Computed values

formula & symmetry & theory & calculated E$_g$^dir [eV] \\
\hline
BaMn$_2$N$_2$ & P2$_1$/m & HSE06 & 1.44 \\